DFT results

Q: What does optB86b-vdW give for hexagonal TaC (space group P-62m, hexagonal) (in the unit cell of TaN)?
A: The density of states N(E) averaged over approximately EF ± 0.2 eV is 0.668 states/eV per atom.

Task: estimate the HSE12s result for tetragonal AgAuSc (space group I4mm, tetragonal).
Answer: density of states N(E) averaged over approximately EF ± 0.2 eV 0.291 states/eV per atom, mean Fermi speed 6.644 10⁵ m/s, shear modulus (VRH average) 48.71 GPa, Hill Young's modulus EH 126.9 GPa, stiffness matrix element C11 137.4 GPa and stiffness matrix element C12 101.1 GPa

Task: estimate the r2SCAN+rVV10 result for monoclinic SnAg4Au (space group C2/m, monoclinic).
Answer: density of states N(E) averaged over approximately EF ± 0.2 eV 0.259 states/eV per atom

Task: estimate the optB88-vdW result for cubic InScLiCa (space group F-43m, cubic).
Answer: density of states N(E) averaged over approximately EF ± 0.2 eV 0.698 states/eV per atom and mean Fermi speed 3.157 10⁵ m/s

Task: estimate the PBEsol+SOC result for cubic Zr3MgN (space group Pm-3m, cubic).
Answer: density of states N(E) averaged over approximately EF ± 0.2 eV 0.492 states/eV per atom

Q: What does LDA give for C15 Cr2Ta (-1% [111] uniaxial strain)?
A: The density of states N(E) averaged over approximately EF ± 0.2 eV is 1.060 states/eV per atom.

Task: estimate the r²SCAN result for NbTe (space group P-6m2).
Answer: density of states N(E) averaged over approximately EF ± 0.2 eV 0.670 states/eV per atom and mean Fermi speed 4.478 10⁵ m/s

Task: estimate the HSE result for tetragonal BiAgSr (space group I41md, tetragonal) (under 4 GPa).
Answer: density of states N(E) averaged over approximately EF ± 0.2 eV 0.149 states/eV per atom

Task: estimate the r2SCAN-L result for tetragonal AlRhPd2 (space group P4/mmm, tetragonal).
Answer: density of states N(E) averaged over approximately EF ± 0.2 eV 0.966 states/eV per atom and mean Fermi speed 3.591 10⁵ m/s

Task: estimate the GGA-PBEsol result for LaPt (space group P63/mmc).
Answer: density of states N(E) averaged over approximately EF ± 0.2 eV 0.553 states/eV per atom, mean Fermi speed 5.516 10⁵ m/s, direction-averaged Drude plasma frequency 4.587 eV, intraband plasma energy for polarisation parallel to the basal plane 3.963 eV, free-carrier plasma energy in the c direction 5.633 eV and mean ρ0 × λ over crystal directions 14.70 10⁻¹⁶ Ω m²

Task: estimate the GGA-PBEsol result for tetragonal W3Ta5 (space group P4/mmm, tetragonal).
Answer: density of states N(E) averaged over approximately EF ± 0.2 eV 0.879 states/eV per atom

Q: What does r²SCAN give for cubic PtTi3 (space group Pm-3n, cubic) (under 1.5 GPa)?
A: The density of states N(E) averaged over approximately EF ± 0.2 eV is 1.171 states/eV per atom.

Q: What does TM give for trigonal PdPt3Y2Si2 (space group P3m1, trigonal)?
A: The density of states N(E) averaged over approximately EF ± 0.2 eV is 0.432 states/eV per atom.

Task: estimate the WC result for D022 Ni3V (under +1.12% shear between [100] and [001]).
Answer: density of states N(E) averaged over approximately EF ± 0.2 eV 0.671 states/eV per atom and mean Fermi speed 2.710 10⁵ m/s

Q: What does HSE give for Ru2CuNi (space group Pmm2) (on the lattice of Ru2PtNi)?
A: The density of states N(E) averaged over approximately EF ± 0.2 eV is 0.728 states/eV per atom and the mean Fermi speed is 4.278 10⁵ m/s.

Task: estimate the TASK result for tetragonal SnMnN2 (space group I-42d, tetragonal) (remark: not the ground state).
Answer: density of states N(E) averaged over approximately EF ± 0.2 eV 0.019 states/eV per atom and maximum site-projected spin moment 4.495 Bohr magnetons

Task: estimate the OFR2 result for cubic CuIr7 (space group Fm-3m, cubic) (in the unit cell of Pt7Cu) (remark: doubtful).
Answer: density of states N(E) averaged over approximately EF ± 0.2 eV 1.474 states/eV per atom

Task: estimate the vdW-DF-cx result for trigonal Pd2LaCaAs2 (space group P-3m1, trigonal).
Answer: density of states N(E) averaged over approximately EF ± 0.2 eV 0.405 states/eV per atom

Q: What does vdW-DF3-opt2 give for orthorhombic CuAuZr4 (space group Cmmm, orthorhombic)?
A: The density of states N(E) averaged over approximately EF ± 0.2 eV is 0.655 states/eV per atom.

Task: estimate the vdW-DF2 result for orthorhombic Cu2GeSe3.
Answer: density of states N(E) averaged over approximately EF ± 0.2 eV 0.265 states/eV per atom

Q: What does LAK give for orthorhombic AlBa2Si (space group Amm2, orthorhombic)?
A: The density of states N(E) averaged over approximately EF ± 0.2 eV is 0.654 states/eV per atom and the mean Fermi speed is 2.483 10⁵ m/s.

Task: estimate the HSE result for rhombohedral Al2CuNiPt2 (space group R3m, rhombohedral) (under +6.75% shear between [1-100] and [11-20]).
Answer: density of states N(E) averaged over approximately EF ± 0.2 eV 0.307 states/eV per atom, strain energy Es 1.388 meV atom⁻¹ and shear component of the stress tensor 0.382 GPa

Task: estimate the rMS-RPBEl result for orthorhombic Ga2InNAs2 (space group Imm2, orthorhombic).
Answer: density of states N(E) averaged over approximately EF ± 0.2 eV 0.067 states/eV per atom

Task: estimate the GGA-PBEsol result for trigonal ordered Hf0.5Ti1.5Ga (space group P-3m1, trigonal).
Answer: density of states N(E) averaged over approximately EF ± 0.2 eV 1.076 states/eV per atom, shear modulus (VRH average) 68.82 GPa, Hill Young's modulus EH 175.2 GPa, stiffness matrix element C11 228.2 GPa, stiffness matrix element C12 107.5 GPa and stiffness matrix element C13 68.90 GPa

Task: estimate the GGA-PBEsol result for orthorhombic GaCuMo2 (space group Pmmm, orthorhombic).
Answer: density of states N(E) averaged over approximately EF ± 0.2 eV 0.536 states/eV per atom, mean Fermi speed 5.387 10⁵ m/s, direction-averaged Drude plasma frequency 6.060 eV and mean ρ0 × λ over crystal directions 8.785 10⁻¹⁶ Ω m²

Q: What does r2SCAN+SOC give for rhombohedral W4Ta (space group R-3m, rhombohedral) (+2% equibiaxial strain in (11-20))?
A: The density of states N(E) averaged over approximately EF ± 0.2 eV is 0.352 states/eV per atom, the strain energy Es is 18.39 meV atom⁻¹ and the half-trace of the in-plane stress tensor (compression negative) is 8.925 GPa.

Task: estimate the HISS result for TiPtCu (space group P4/nmm).
Answer: density of states N(E) averaged over approximately EF ± 0.2 eV 0.237 states/eV per atom

Task: estimate the BEEF-vdW result for hexagonal Ni3Ge (space group P63/mmc, hexagonal) (in the unit cell of Ni3Sn).
Answer: density of states N(E) averaged over approximately EF ± 0.2 eV 0.888 states/eV per atom

Q: What does OFR2 give for tetragonal Pb2SnCGe2 (space group I-4m2, tetragonal)?
A: The density of states N(E) averaged over approximately EF ± 0.2 eV is 0.260 states/eV per atom.

Q: What does HSE give for BaSrAg4Ge2Si2 (space group Amm2) (+1.5% biaxial strain in the (001) plane)?
A: The density of states N(E) averaged over approximately EF ± 0.2 eV is 0.291 states/eV per atom, the strain energy Es is 3.071 meV atom⁻¹ and the half-trace of the in-plane stress tensor (compression negative) is 1.471 GPa.

Task: estimate the LDA result for monoclinic NaS2F2 (space group C2/m, monoclinic).
Answer: density of states N(E) averaged over approximately EF ± 0.2 eV 0.074 states/eV per atom, shear modulus (VRH average) 18.54 GPa, Hill Young's modulus EH 48.34 GPa, Hill-averaged Poisson ratio 0.304, longitudinal wave velocity of the polycrystalline aggregate 4.865 km/s and transverse acoustic velocity vT in polycrystalline form 2.582 km/s

Task: estimate the r²SCAN result for rhombohedral Ga2InTe2 (space group R3m, rhombohedral).
Answer: density of states N(E) averaged over approximately EF ± 0.2 eV 0.296 states/eV per atom, shear modulus (VRH average) 23.16 GPa, Hill Young's modulus EH 57.59 GPa, Hill-averaged Poisson ratio 0.243, longitudinal wave velocity of the polycrystalline aggregate 3.288 km/s and transverse acoustic velocity vT in polycrystalline form 1.915 km/s